Simulation summary

DFT (r2SCAN) predicts that Ba2Sr2RhAu in P-4m2, tetragonal (remark: doubtful: the cell and its end members may not have kept one structure) has a mixing energy relative to Sr4RhAu and Ba4RhAu in the P4/mmm structure of 8.287 meV/atom.